First-principles data

ZrNb2N (P4/nmm) by r²SCAN → D_calc 7.86 g/cm^3, decomposition energy ΔEd (compound minus competing phases) 50 meV/atom, E_coh per atom 6.76 eV atom⁻¹, electronic density of states at the Fermi level N(EF) 0.52 per eV per atom
Ga1 Ge1 Ti6 (No. 187) by r²SCAN → D_calc 5.56 g/cm^3, decomposition energy ΔEd (compound minus competing phases) 28 meV/atom, E_coh per atom 4.75 eV atom⁻¹, electronic density of states at the Fermi level N(EF) 0.56 per eV per atom
LiAlS2 (I-42d) by r²SCAN → D_calc 2.06 g/cm^3, decomposition energy ΔEd (compound minus competing phases) -87 meV/atom, E_coh per atom 4.24 eV atom⁻¹
NiRh2 (Immm) by r²SCAN → D_calc 11.40 g/cm^3, decomposition energy ΔEd (compound minus competing phases) 42 meV/atom, E_coh per atom 5.14 eV atom⁻¹, electronic density of states at the Fermi level N(EF) 1.39 per eV per atom
Ga3 Ni5 (No. 65) by r²SCAN → D_calc 9.07 g/cm^3, decomposition energy ΔEd (compound minus competing phases) -2 meV/atom, E_coh per atom 4.31 eV atom⁻¹, electronic density of states at the Fermi level N(EF) 0.48 per eV per atom
Ba2 Li3 N4 Nb1 (No. 15) by r2SCAN+rVV10 → D_calc 4.86 g/cm^3, decomposition energy ΔEd (compound minus competing phases) 3 meV/atom, E_coh per atom 4.56 eV atom⁻¹
Al2 C3 Hf5 (No. 166) by r²SCAN → D_calc 10.35 g/cm^3, decomposition energy ΔEd (compound minus competing phases) 10 meV/atom, E_coh per atom 7.03 eV atom⁻¹, electronic density of states at the Fermi level N(EF) 0.24 per eV per atom
Co2NbTe2 (Pnma) by r2SCAN+rVV10 → D_calc 7.77 g/cm^3, decomposition energy ΔEd (compound minus competing phases) 106 meV/atom, E_coh per atom 4.61 eV atom⁻¹, electronic density of states at the Fermi level N(EF) 0.34 per eV per atom
Be31PdO32 (P1) by r²SCAN → D_calc 3.18 g/cm^3, decomposition energy ΔEd (compound minus competing phases) 82 meV/atom, E_coh per atom 6.15 eV atom⁻¹
Bi1 Sc1 Sr1 (No. 139) by r2SCAN+rVV10 → D_calc 6.02 g/cm^3, E_coh per atom 3.73 eV atom⁻¹, electronic density of states at the Fermi level N(EF) 0.658 per eV per atom
Ru2 Si2 Y1 (No. 139) by r²SCAN → D_calc 6.97 g/cm^3, decomposition energy ΔEd (compound minus competing phases) -172 meV/atom, E_coh per atom 6.18 eV atom⁻¹, electronic density of states at the Fermi level N(EF) 0.42 per eV per atom
orthorhombic magnesium silicon nitride by r²SCAN → D_calc 3.16 g/cm^3, decomposition energy ΔEd (compound minus competing phases) -216 meV/atom, E_coh per atom 5.36 eV atom⁻¹ [observed: density = 3.12 g/cm³ (X-ray density, X-ray powder diffraction)]
bismuth magnesium titanate (No. 146) by r2SCAN+rVV10 → D_calc 7.86 g/cm^3, decomposition energy ΔEd (compound minus competing phases) 6 meV/atom, E_coh per atom 5.19 eV atom⁻¹
Cu4 P10 Sn1 (No. 160) by r²SCAN → D_calc 4.18 g/cm^3, decomposition energy ΔEd (compound minus competing phases) -24 meV/atom, E_coh per atom 3.69 eV atom⁻¹
CsCl-type RhGa by revTPSS → D_calc 10.68 g/cm^3, electronic density of states at the Fermi level N(EF) 0.30 per eV per atom
Bi3 O6 Y1 (No. 148) by r²SCAN → D_calc 7.79 g/cm^3, decomposition energy ΔEd (compound minus competing phases) 88 meV/atom, E_coh per atom 4.66 eV atom⁻¹
Ga3 Ru1 (No. 136) by r²SCAN → D_calc 7.34 g/cm^3, decomposition energy ΔEd (compound minus competing phases) -69 meV/atom, E_coh per atom 4.10 eV atom⁻¹
Cd1 Cu1 F4 (No. 140) by r2SCAN+U+rVV10 → D_calc 5.81 g/cm^3, decomposition energy ΔEd (compound minus competing phases) -10 meV/atom
double perovskite Sr2ZnUO6 by r²SCAN → D_calc 6.89 g/cm^3, decomposition energy ΔEd (compound minus competing phases) 35 meV/atom, E_coh per atom 5.77 eV atom⁻¹
Au3 Bi2 Sn1 (No. 63) by r2SCAN+rVV10 → D_calc 12.81 g/cm^3, decomposition energy ΔEd (compound minus competing phases) -2 meV/atom, E_coh per atom 3.38 eV atom⁻¹, electronic density of states at the Fermi level N(EF) 0.39 per eV per atom
KMnAs (P4/nmm) by r2SCAN+rVV10 → D_calc 3.86 g/cm^3, E_coh per atom 3.17 eV atom⁻¹
ordered AlSb0.5As0.5 (No. 122) by r2SCAN+rVV10 → D_calc 4.04 g/cm^3, decomposition energy ΔEd (compound minus competing phases) 18 meV/atom, E_coh per atom 3.74 eV atom⁻¹
Hg1 I3 Na1 (No. 15) by r2SCAN+rVV10 → D_calc 5.16 g/cm^3, decomposition energy ΔEd (compound minus competing phases) 32 meV/atom, E_coh per atom 2.00 eV atom⁻¹
scheelite-type hafnium germanate by r2SCAN+rVV10 → D_calc 8.50 g/cm^3, decomposition energy ΔEd (compound minus competing phases) -21 meV/atom, E_coh per atom 6.59 eV atom⁻¹